theta-Al2O3 (C2/m), Si on Al's site next to Si on Al's site, charge +1, spin 1/2, on the Al site with 4 O at a mean 1.77 Å and the Al site with 4 O at a mean 1.77 Å, about Cs symmetry, nucleus: O with 1 Si at 1.71 Å and 3 Al at 2.00 to 2.06 Å, 1.71 Å from the atom with the most spin, mean of 2 alike
functional: PBEsol on HSE06 geometries
remark: this charge is never the stable one
isotropic ¹⁷O HFCC: -68.0 MHz
electron–nuclear dipolar coupling constant T for ¹⁷O (A∥ = A_iso + 2T): -6.89 MHz
electric quadrupole interaction constant eQV_zz/h of O-17: -3.21 MHz
spin density integrated over the atom's Voronoi cell: 0.056 electrons

magnesia (MgO), Al_{Mg}–v_{Mg} center, charge 0, spin 1/2, about Cs symmetry, nucleus: O with 5 Mg at 2.00 to 2.07 Å, 3.05 Å from the atom with the most spin, mean of 2 alike
functional: HSE06
remark: HSE06, which gave the structure, may spread the hole too far; its structure isn't quite that of the measured centre
isotropic ¹⁷O HFCC: -3.80 MHz
electron–nuclear dipolar coupling constant T for ¹⁷O (A∥ = A_iso + 2T): -6.12 MHz
electric quadrupole interaction constant eQV_zz/h of O-17: 1.07 MHz
electric field gradient asymmetry parameter: 0.46
spin density integrated over the atom's Voronoi cell: 0.035 electrons
site-projected net spin of s character (PAW sphere): 0.001 electrons

rutile stannic oxide, Cd_{Sn} center, charge -1, spin 1/2, about C2h symmetry, nucleus: O with 2 Sn at 2.01 Å and 1 Cd at 2.16 Å, 3.05 Å from the atom with the most spin, mean of 2 alike
functional: HSE06
isotropic ¹⁷O HFCC: -23.8 MHz
electron–nuclear dipolar coupling constant T for ¹⁷O (A∥ = A_iso + 2T): -15.1 MHz
electric quadrupole interaction constant eQV_zz/h of O-17: 6.89 MHz
electric field gradient asymmetry parameter: 0.12
spin density integrated over the atom's Voronoi cell: 0.089 electrons
site-projected net spin of s character (PAW sphere): 0.004 electrons

monoclinic hafnia (P2_1/c, monoclinic), C_{O}–S_{O} center, charge +1, spin 1/2, on the O site with 3 Hf at a mean 2.08 Å and the O site with 3 Hf at a mean 2.08 Å, about C1 symmetry, nucleus: O with 3 Hf at 2.04 to 2.16 Å, 3.93 Å from the atom with the most spin
functional: PBEsol on HSE06 geometries
isotropic ¹⁷O HFCC: -5.07 MHz
electron–nuclear dipolar coupling constant T for ¹⁷O (A∥ = A_iso + 2T): -4.43 MHz
electric quadrupole interaction constant eQV_zz/h of O-17: 0.68 MHz
spin density integrated over the atom's Voronoi cell: 0.029 electrons